Computed values

compound  symmetry  case  theory  remark  result
Ni$_2$InBi$_3$  P4$_2$/mcm, No. 132  -  PET-OMat-S (machine-learned potential)  -  bulk modulus B$_0$ 75 GPa
CaCuW$_2$O$_8$  P$\bar{1}$, No. 2  point defect F$_{O}$ (site 4 of 4), 1 of 32 replaced  HSE06  doubtful  calculated widest DOS gap near the Fermi level E$_F$ 2.439 eV
LaYMn4Si4  P4/mmm  neutral Mn-on-Si antisite (4-fold site), 30-atom cell, from the pure elements  r²SCAN+rVV10  doubtful: it includes the strain energy of another functional's geometry  formation enthalpy 2.81 eV
ordered La$_3$In$_{0.75}$Ga$_{0.25}$  P4/mmm, No. 123  point defect Zr$_{La}$ (site 3 of 5), 1 of 24 replaced  r²SCAN  -  density of states within about 0.4 eV of the Fermi energy 1.112 states/eV per atom
(0001)-oriented Ti$_3$Mo$_2$ surface  R$\bar{3}$m, No. 166  thickness t = 4.6 Å  HSE12s  doubtful: it includes the strain energy of another functional's geometry  surface formation energy 2.46 J/m2
AgAuCu$_2$In$_8$  I4/mmm, No. 139  -  optB86b-vdW  doubtful: it includes the strain energy of another functional's geometry  E$_{form}$ -0.04 eV/atom
SrCaAg  I4mm, No. 107  -  PBEsol  -  lowest zone-centre optic mode frequency (negative when imaginary) 78.51 cm⁻¹
IrAgCu$_2$Al$_4$  P3m1, No. 156  -  r²SCAN  -  lattice parameter along the a axis 4.197 Å; unit-cell edge length c 7.844 Å
CaRh3Sn2  P6mm  Ta substituting for Ca, 1 in 6  r²SCAN  -  lattice parameter along the a axis 5.727 Å; unit-cell edge length c 4.174 Å; avg. dopant–NN distance (6 neighbors) 2.698 Å; volume change per atom -0.760 %
ordered Ta$_{0.5}$Nb$_{0.5}$C  R3m, No. 160  -  r²SCAN+SOC  doubtful: it includes the strain energy of another functional's geometry  E$_{form}$ -0.67 eV/atom
(10$\bar{1}$0)-oriented FeCoNi$_2$ surface  P$\bar{3}$m1, No. 164  thickness t = 8.5 Å  HISS  -  E$_{vac}$ − E$_F$ 4.30 eV
LaIr2GaGe  P4/nmm  (100) surface, 8.4 Å film  PBEsol  -  E$_{vac}$ − E$_F$ 3.94 eV
BSiPN$_4$  R3, No. 146  neutral point defect v$_{N}$ (3-fold site), calculated in a cell of 56 atoms  HSE06  -  calculated widest DOS gap near the Fermi level E$_F$ 1.849 eV; calculated HOMO-LUMO gap 1.849 eV; total spin moment per cell 1 μB; largest single-site spin moment (m$_{max}$) 0.115 μB
(100)-oriented PtNi$_8$ surface  I4/mmm, No. 139  thickness t = 3.7 Å  PBEsol  doubtful  magnetic moment per atom 0.69 μB/atom
BaCa3Pd8  P3m1  neutral Ca-on-Pd antisite (site 1 of 4), 36-atom cell, from the pure elements  HSE06  doubtful: it includes the strain energy of another functional's geometry  formation enthalpy 0.81 eV
(110)-oriented YScAg$_4$ surface  P4/mmm, No. 123  thickness t = 10.1 Å  HSE06  doubtful: it includes the strain energy of another functional's geometry  surface formation energy 1.06 J/m2